Computed values

Task: estimate the r²SCAN result for ZnLaAg2 (space group R-3m).
Answer: elastic Debye temperature 202.9 K